Calculated properties

Compound & System & Method & Widest Br–In–O angle [°] \\
\hline
gaseous InBr3(OMe2)⁺ & doublet, cation of: tribromo(dimethyl ether)indium & ωB97X-D3(BJ) & 108 \\